Measurements on SiO2 (amorphous, fused quartz fiber) find a density of 2.2 g/cm³. Measurements on SiO2 (phase not stated) find a cohesive energy of 445.8 kcal/mol, or 6.444 eV per atom (crystalline). SiO₂ (Cmcm, no. 63) was studied in DFT-r2SCAN, where its hull distance equals 20 meV atom⁻¹, its E_coh equals 6.45 eV per atom and its mass per unit volume equals 1.83 g cm⁻³.
PtFe₃ (R3̄m, no. 166) was studied in DFT-r2SCAN, where its Fe 3d partial density of states at the Fermi level per eV per Fe atom equals 0.43 and its Pt 5d partial density of states at the Fermi level per eV per Pt atom equals 0.30.
Within DFT-r2SCAN, Pt₅ScP (P4/mmm, no. 123) is found to have a volume of 16 Å³ per atom.
HgAg₂SiSe₄ (I4̄2m, no. 121) was studied in r2SCAN+rVV10, where its dE_g/dP equals 45.0 meV/GPa, its calculated band-gap deformation potential dE_g/d ln V equals -2.59 eV, its calculated aV (lowest direct gap) equals -2.17 eV and its bulk modulus of elasticity equals 57.6 GPa.
Ca2In3Sn4 (C2/m) was studied in DFT-r2SCAN, where its reflectance at 450 nm equals 76 %, its reflectance at 550 nm equals 76 %, its reflectance at 633 nm equals 76 % and its reflectance at 650 nm equals 76 %.
Am2(CO3)2(C2O4)·2H2O (Amm2) was studied in r2SCAN shifted to the HSE06 gap, where its E_onset (direct absorption, α = 1/μm) equals 3.44 eV, its calculated excess of the optical onset over the energy gap equals 0.09 eV, its E_onset (direct absorption, α = 10/μm) equals 6.38 eV, its direct absorption coefficient at 589 nm equals 0.00 per μm and its maximum theoretical PV efficiency for a 0.5-micrometer-thick absorber (direct absorption only) equals 1.4 %.
CuYCaSi₃ (Fmmm, no. 69) was studied in DFT-r2SCAN, where its resistivity–mean free path product along the worst axis equals 34.1 ×10⁻¹⁶ Ω m².
Ca2MnRh2 (Immm) was studied in DFT-r2SCAN, where its log-log slope of magnetic moment versus volume equals 0.28 and its bulk modulus of elasticity equals 76.5 GPa.
Within DFT-HSE06, Rh₂NiTe₂ (Ibam, no. 72) is found to have a calculated VBM–CBM gap of 0.0 eV.
Within DFT-r2SCAN, YPdAuZn (R3m) is found to have a mean Y Bader volume of 15.1 Å3, a mean Pd Bader volume of 22.1 Å3, a mean Au Bader volume of 25.5 Å3 and a mean Zn Bader volume of 14.6 Å3.
Within r2SCAN+rVV10, VMnS₄ (P2/m, no. 10) is found to have an elastic stiffness constant C11 of 141 GPa, an elastic stiffness constant C12 of 33.5 GPa, an elastic stiffness constant C13 of 23.5 GPa, an elastic stiffness constant C22 of 145 GPa, an elastic stiffness constant C23 of 20.7 GPa and an elastic stiffness constant C33 of 33.8 GPa.
Within DFT-r2SCAN, Au5Zn (Cmmm) is found to have an unscreened Drude ħω_p of 7.72 eV, a lowest bare plasma energy over all polarisations of 7.33 eV, a plasmonic figure of merit −ε′/ε″ at 633 nm of 2.5, a solar absorptance at zero transmittance of 22 %, a visible light transmission (VLT) through a 10 nm film of 50 % and a bandwidth of hyperbolic dispersion of 0.00 eV.